First-principles data

compound	space group	case	functional	remark	result
ordered Cs₀.₅K₀.₅NaTe	P3̄m1	-	sX-LDA	-	computed energy band gap 2.16 eV
Co5Ni2Ga	Amm2	neutral Co-on-Ni antisite (site 1 of 2), 32-atom cell, from the pure elements	WC	doubtful: it includes the strain energy of another functional's geometry	formation energy 0.18 eV